Simulation summary

Ag3AsS3Te (space group R3m) by TASK => computed electronic band gap 1.35 eV
TiW5 (space group C2/m) by DFT (PBEsol) => computed electronic band gap 0.00 eV
Pt7Al (space group Fm-3m) by HSE06 hybrid DFT => computed electronic band gap 0.00 eV
AgSb2Br12 (space group P-1), +2.4% biaxial strain in the (001) plane, other dimensions held by HSE06+D3(BJ) => computed electronic band gap 0.00 eV
Mn3WO6 (space group R-3) by HSE06 hybrid DFT (remark: not the ground state) => computed electronic band gap 2.43 eV
SrPdBr6 (space group R-3) by DFT (PBEsol) => computed electronic band gap 0.83 eV
Ta2Co (space group I4/mcm) by DFT-LDA => computed electronic band gap 0.00 eV [experiment: band gap = 0 eV (C16, a metal, no gap)]
AgBiTe2 (space group R3m) by evGW@r²SCAN => computed electronic band gap 0.84 eV [experiment: AgBiTe2 (rocksalt (B1), Fm-3m): band gap = 0.3 eV]
Zr3Se5Te (space group R3), -3% biaxial strain in the (0001) plane by DFT (PBEsol) => computed electronic band gap 0.00 eV
Zr6RuRh (space group I4/mmm), -3.6% biaxial strain in the (001) plane, other dimensions held by HSE06 hybrid DFT => computed electronic band gap 0.00 eV
PbH3Br (space group Cmc2_1) by r²SCAN-L => computed electronic band gap 3.25 eV
TiNBr (space group R-3m), -0.75% biaxial strain in the (0001) plane by HSE12 => computed electronic band gap 1.68 eV